Simulation summary

r2SCAN meta-GGA run on Sr2AgN (Cmcm) finished: opaque-surface solar absorptance α_sol = 55 %, visible transmittance T_vis at a film thickness of 10 nm = 37 %, spectral width of the indefinite-permittivity range = 0.54 eV, average interband ε₂ between 800 and 2500 nm = 7.1
r2SCAN+rVV10 run on HgSe (Pm-3n) finished: opaque-surface solar absorptance α_sol = 74 %, visible transmittance T_vis at a film thickness of 10 nm = 63 %, average interband ε₂ between 800 and 2500 nm = 4.0
r2SCAN+rVV10 run on Ba3Mg2Sb4 (C2/m, monoclinic) finished: opaque-surface solar absorptance α_sol = 67 %, visible transmittance T_vis at a film thickness of 10 nm = 42 %, spectral width of the indefinite-permittivity range = 0.01 eV, average interband ε₂ between 800 and 2500 nm = 1.1
r2SCAN+rVV10 run on LaZnSb (P3m1, trigonal) finished: opaque-surface solar absorptance α_sol = 51 %, visible transmittance T_vis at a film thickness of 10 nm = 30 %, spectral width of the indefinite-permittivity range = 0.00 eV, average interband ε₂ between 800 and 2500 nm = 22